Simulation summary

With HSE06+D3(BJ), we obtain for triclinic SiGe₃Te₄I₄ in P1, no. 1 a calculated E_g of 0.88 eV.
With HSE06, we obtain for monoclinic Na₂ScPS₄ in P2/m, no. 10 a lowest optical phonon frequency at Γ (imaginary shown as negative) of -252.2 cm-1.
With PBEsol, we obtain for monoclinic Pb₂SeS in C2/m, no. 12 a θ_D from the mean sound velocity of 217.0 K.
Calculations on cubic LiZrPtGa intermetallic in F4̄3m, no. 216 with LDA yield a hole effective mass (harmonic mean over directions) of 0.687 m₀.
Calculations on cubic lithium palladium phosphide (LiPdP) in F4̄3m, no. 216 with MACE-MPA-0 (machine-learned potential) yield a lowest optical phonon frequency at Γ (imaginary shown as negative) of 183.5 cm-1.
Calculations on InGaAlSb3 in Cmc21 with PBEsol yield a shear sound speed (polycrystalline) of 2.226 km/s and a θ_D from the mean sound velocity of 235.8 K.
With HSE06, we obtain for tetragonal PdPtAgAl intermetallic in I4/mmm, no. 139 a volume of 15.2 Å3/atom.
In the lab, WMnO4 (P2/c) shows a formation enthalpy of -1305.4 kJ/mol (298 K). Calculations on orthorhombic tungsten manganese oxide (WMnO₄) in Cmmm, no. 65 with r2SCAN yield a heat of formation of -2.19 eV/atom.